Compound  System  Method  Remark  Result
amorphous SiO₂ film surface with an areal OH density of 4.1/nm²  reaction O-H* + Hf(NEtMe)4 → O-Hf(NEtMe)3* + HNEtMe (Hf(NEtMe)4 = tetrakis(ethylmethylamido)hafnium) at a full inhibitor layer of trimethoxy(propyl)silane (bound by Si(nPr)(OMe)3 + H* → SiC5H13O2* + CH4O; 2.8 per nm²), less one molecule per cell,, 1.45 nm² cell  rev-vdW-DF2//r2SCAN+rVV10  not checked against measurements; one patch of a glass that a learned potential made; the slab has a lower form  energy of the adsorbed products relative to the separated reactants -1.09 eV; net reaction energy with reactants and products at infinite separation -0.49 eV
the reaction Ni(iPr-dad)* → Ni* + iPr-dad* on Al/Ni-terminated NiAl(110)  iPr-dad: 1,4-diisopropyl-1,4-diazabutadiene  rev-vdW-DF2  this method puts whole depositions too far uphill  ΔE of reaction with adsorbates at infinite separation 0.25 eV
amorphous Ta2O5 with 4.7 OH per nm²  reaction C5H7O2* + H2O → Hacac + OH* at a full inhibitor layer of acetylacetone (enol) (bound by Hacac + OH* → C5H7O2* + H2O; 3.1 per nm²), 1.27 nm² cell  optB88-vdW//r2SCAN+rVV10  r2SCAN+rVV10 missed its lab check on layers' densities and losses; one patch of a glass that a learned potential made; the slab has a lower form  energy of the adsorbed products relative to the separated reactants -0.39 eV; net reaction energy with reactants and products at infinite separation 1.19 eV; energy of the separated products relative to the separated reactants, with surface annealing 1.05 eV; E_des of the gaseous product 1.58 eV
*Rh(CH₂CHCCH₂) → *Rh + *CH₂CHCCH₂ on Rh(111)  -  optB88-vdW//rev-vdW-DF2  this method puts whole depositions too far uphill  ΔE of reaction with adsorbates at infinite separation 0.22 eV